DFT results

We ran HSE06 (relaxed in HSE06) on interstitial H in amorphous InGaZnO4 of low density (5.53 g/cm³) (168-atom sample no. 1, Fermi level at the conduction band minimum, against ½H2) (remark: a learned potential made the glass; the activation energy is too high, to judge by measurements) and found that its sum of the lowest formation energy and the long-range migration barrier, charge +1 is 0.36 eV.